Q: What does GGA-PBE give for In2NP (space group P-4m2)?
A: The calculated energy band gap is 0.00 eV.

Task: estimate the GGA-PBEsol result for LuAuSn (space group P63mc, No. 186).
Answer: calculated energy band gap 0.00 eV

Q: What does r²SCAN give for rocksalt SrO (space group Fm-3m, No. 225)?
A: The calculated energy band gap is 3.75 eV.
Experiment gives it a band gap of 5.8 eV.

Task: estimate the GW (G0W0@PBE) result for cubic BaSnO3 (space group Pm-3m, No. 221) (P = 20 GPa).
Answer: calculated energy band gap 3.90 eV
As measured, BaSnO3 (cubic perovskite, Pm-3m) at ambient pressure has a band gap of 2.99 eV (single crystal, 297 K, indirect, optical transmission).

Task: estimate the GGA-PBEsol result for rocksalt TiC (+2.4% (001) biaxial strain).
Answer: calculated energy band gap 0.00 eV

Q: What does MS2 give for zinc-blende AlAs (space group F-43m) (+1% biaxial strain in the (111) plane)?
A: The calculated energy band gap is 1.74 eV.
In the lab, unstrained AlAs (F-43m) shows a band gap of 2.16 eV (approximate).

Q: What does LAK give for NbRuNiSi2 (space group I-4m2, No. 119)?
A: The calculated energy band gap is 0.00 eV.

Q: What does HSE06@PBE give for wurtzite AlN (P = 20 GPa)?
A: The calculated energy band gap is 6.32 eV.
Experiment gives AlN (wurtzite, P63mc) at ambient pressure a band gap of 6.28 eV (300 K).